First-principles data

BaSrO2 [R-3m], N_{O} center
functional: r2SCAN with HSE06 band edges
triple donor level (2+/3+) above E_v: 0.69 eV
triple donor level (2+/3+) below E_c: 3.31 eV
double donor level (+/2+) above E_v: 1.08 eV
double donor level (+/2+) below E_c: 2.92 eV
donor level (0/+) above E_v: 1.34 eV
donor level (0/+) below E_c: 2.66 eV

sinoite (Si2ON2), Mo_{Si} center
functional: DFT-HSE06
double donor level (+/2+) above E_v: 0.88 eV
double donor level (+/2+) below E_c: 5.71 eV
donor level (0/+) above E_v: 2.32 eV
donor level (0/+) below E_c: 4.26 eV
acceptor level (-/0) above E_v: 4.82 eV
acceptor level (-/0) below E_c: 1.77 eV

β-Ga2O3, (H_{i} + Vac_{Ga}) complex
functional: DFT-r2SCAN
remark: the host may rearrange around v_Ga–H_i(+1); v_Ga–H_i can rearrange into a lower defect
transition level (-/+) above E_v: 0.54 eV

B-Nb2O5, Ge_{Nb} center
functional: r2SCAN with HSE06 band edges
donor level (0/+) above E_v: 0.63 eV
donor level (0/+) below E_c: 3.44 eV
acceptor level (-/0) above E_v: 1.15 eV
acceptor level (-/0) below E_c: 2.92 eV

Na2Ga2GeO6 [C2/m], Mg_{Na} center
functional: DFT-HSE06
remark: further charges may be stable
donor level (0/+) above E_v: 5.08 eV
donor level (0/+) below E_c: 0.07 eV

wurtzite GaSb [P63mc], Sn on Ga's site
functional: r2SCAN+rVV10 with HSE06 band edges
donor level (0/+) above E_v: 0.73 eV
donor level (0/+) below E_c: 0.01 eV

Sc2(CN2)3 [R-3c], Hf on Sc's site
functional: r2SCAN with HSE06 band edges
remark: further charges may be stable
transition level (-/+) above E_v: 3.83 eV
transition level (-/+) below E_c: 0.83 eV

chalcopyrite AgGaS2 [I-42d], Ga vacancy
functional: DFT-HSE06
remark: further charges may be stable
triple acceptor level (3-/2-) above E_v: 1.33 eV
triple acceptor level (3-/2-) below E_c: 0.95 eV

SrSc2S4 [Pnma], Sm_{Sr} center
functional: DFT-HSE06
remark: 4f levels left out
donor level (0/+) above E_v: 2.30 eV
donor level (0/+) below E_c: 0.03 eV

Ag2BeSnS4 [I-4], Be on Sn's site
functional: DD-RSH-CAM
remark: further charges may be stable
acceptor level (-/0) above E_v: 0.68 eV
acceptor level (-/0) below E_c: 1.84 eV
double acceptor level (2-/-) above E_v: 1.01 eV
double acceptor level (2-/-) below E_c: 1.51 eV

Ga7AlP8 [F-43m], Vac_{P} center, atomic position 16e: 0.88, 0.88, 0.88
functional: r2SCAN with HSE06 band edges
remark: further charges may be stable
transition level (+/3+) above E_v: 0.20 eV
transition level (+/3+) below E_c: 2.07 eV
donor level (0/+) above E_v: 1.23 eV
donor level (0/+) below E_c: 1.04 eV
acceptor level (-/0) above E_v: 1.33 eV
acceptor level (-/0) below E_c: 0.94 eV

3C-SiC [F-43m], (H_{i} + N_{C}) complex
functional: DFT-HSE06
transition level (0/2+) above E_v: 1.20 eV
transition level (0/2+) below E_c: 1.03 eV